Computed values

Formula & Space group & System & Method & Result \\
\hline
Al$_{2}$As$_{6}$Ga$_{5}$Sb & R3m & uniaxial [11$\bar{2}$0] strain of +3%, laterally clamped & MACE-MPA-0 (machine-learned potential) & ΔE vs. the undeformed cell 7.205 meV atom⁻¹; longitudinal stress in uniaxial tension (+) or compression (−) 3.040 GPa \\
lithium cadmium tin bromide (Li$_{2}$CdSnBr$_{6}$) & R3 & (10$\bar{1}$0) in-plane biaxial strain of +0.75% & MACE-MPA-0 (machine-learned potential) & ΔE vs. the undeformed cell 0.358 meV atom⁻¹; mean in-plane stress (negative in compression) 0.268 GPa \\